[r2SCAN+D3(BJ)] ordered Zr0.75Ti0.25S2 (R-3m), at 2 GPa: volume per atom = 21 Å³ per atom